| crystal | symmetry | method | remark | E_mix (ref. ScRhGe and ScAgGe, both P-62m) [meV/atom] |
|---|---|---|---|---|
| Sc3AgRh2Ge3 | Amm2 | SevenNet-l3i5 (machine-learned potential) | doubtful: the cell and its end members may not have kept one structure | 14.16 |